Calculated properties

ZnMnTc2O6 (#146)
functional: r2SCAN
E_f: -1.69 eV atom⁻¹

ZrFeH6 (#216)
functional: r2SCAN
E_f: -0.29 eV atom⁻¹

BiP6F3 (P-1)
functional: r2SCAN+rVV10
E_f: -1.02 eV atom⁻¹

Cd3GaSb3 (#33)
functional: r2SCAN+rVV10
E_f: 0.01 eV atom⁻¹

Cs4Ag2Te3 (#82)
functional: r2SCAN
E_f: -0.89 eV atom⁻¹

RbMnZrF6 (#216)
functional: r2SCAN+U
E_f: -3.27 eV atom⁻¹

Bi4Au2O9 (P-421c)
functional: r2SCAN+rVV10
E_f: -1.00 eV atom⁻¹

Rb4Bi5Se10 (#2)
functional: r2SCAN+rVV10
E_f: -0.79 eV atom⁻¹

CsGeBr3 (P212121)
functional: r2SCAN+rVV10
E_f: -1.22 eV atom⁻¹

MnNbI4Cl2 (#5)
functional: r2SCAN+U+rVV10
E_f: -0.94 eV atom⁻¹

EuGdLuO4 (#36)
functional: r2SCAN
E_f: -3.54 eV atom⁻¹

aluminium hydroxide (Al(OH)3) (#12), spin-unpolarized
functional: r2SCAN+U+rVV10
E_f: -1.93 eV atom⁻¹
lab value: Al(OH)3 (amorphous): formation enthalpy = -305 kcal/mol (298 K)

PdGaAl (F-43m)
functional: r2SCAN
E_f: -0.54 eV atom⁻¹

LaMn6GeO12 (P-1)
functional: r2SCAN
E_f: -2.26 eV atom⁻¹

germania (GeO2) (#164)
functional: r2SCAN+rVV10
E_f: -1.71 eV atom⁻¹
lab value: GeO2 (hexagonal, P3121): formation enthalpy = -132.58 kcal/mol, or -1.9164 eV/atom (298 K, fluorine bomb calorimetry)

Rb2Sn2O3 (I213)
functional: PBE
E_f: -1.41 eV atom⁻¹

B2 ScCo
functional: r2SCAN
E_f: -0.29 eV atom⁻¹

Cs2NbPb2Sn3 (#63)
functional: r2SCAN
E_f: -0.20 eV atom⁻¹

AgInOCl2 (#63)
functional: r2SCAN+rVV10
E_f: -1.27 eV atom⁻¹

Cs2NaFe3O6 (C2)
functional: r2SCAN
E_f: -1.75 eV atom⁻¹

Zr2AgCd (P4/mmm)
functional: optB86b-vdW
E_f: -0.10 eV atom⁻¹

Ba3Zn2Sb2Te2 (#166)
functional: r2SCAN+rVV10
E_f: -1.25 eV atom⁻¹

Li3ScCu3Al2 (#156)
functional: PBE
E_f: -0.26 eV atom⁻¹

Ca7Fe2O10 (#166)
functional: r2SCAN+U+rVV10
E_f: -2.87 eV atom⁻¹